First-principles data

With vdW-DF-cx, we obtain for Li4SiCPN3 (Amm2) (remark: doubtful: the cell and its end members may not have kept one structure) a mixing energy relative to Li4C2PN3 and Li4Si2PN3 in the Amm2 structure of 26.17 meV atom⁻¹.